First-principles data

RbZnInAs2 (C2/m) by HSE06 → shortest nearest-neighbor distance 2.546 Å
BaPt2Cd4 (P42/mnm), Zn substituting for Cd, 1 in 16 by r2SCAN → N(E) within ~0.4 eV of E_F 0.349 states/eV per atom
ordered SnS₁.₅Te₀.₅ (#12), atomically thin sheet, 1 ML by HSE06+D3 → energy of cleavage 0.2 J m⁻²
GeTe (#156), atomically thin sheet, 1 ML by HSE03+SOC (remark: doubtful: this k-mesh is coarse for a metal) → CBM depth below vacuum 3.5 eV [experiment: GeTe (R3m): electron affinity = 4.2 eV (2e+20 carriers per cm³, from Al-Al2O3-GeTe junction, tunnelling)]
SiC (#160), atomically thin sheet, 1 ML by LDA → CBM depth below vacuum 2.7 eV [experiment: SiC (4H, P63mc): electron affinity = 3.2 eV]
NbVC (niobium vanadium carbide) (#156), neutral carbon-site vacancy (next to 6 V), 36-atom supercell, elemental reference states by PBEsol → formation energy 3.0 eV
intermetallic CaMg₂Rh (#62), neutral magnesium-on-calcium antisite, supercell of 32 atoms by PBEsol → N(E) within ~0.4 eV of E_F 0.477 states/eV per atom
Sr₃Bi₂O (strontium bismuth oxide) (#63), (110)-oriented surface, film thickness 7.5 Å by SevenNet-0 (machine-learned potential) → surface energy per unit area 0.4 J m⁻²
Bi₂AsS (#166) by r2SCAN → N(E) within ~0.2 eV of E_F 0.483 states/eV per atom, average Fermi velocity 8.518 10⁵ m/s
YPt2Ge (P63/mmc), (11-20) surface, 10.8 Å film by HSE06 (remark: doubtful: it includes the strain energy of another functional's geometry) → surface energy per unit area 1.4 J m⁻²
AlIn₅P₄Sb₂ (#156), tin-on-antimony substitution (site 1 of 2), 1 out of 6 by PET-OMat-S+D3(BJ) (machine-learned potential) → energy of substitution 0.3 eV
ZnAcAsO(101) surface (#129), film thickness 7.6 Å by TASK → CBM depth below vacuum 2.1 eV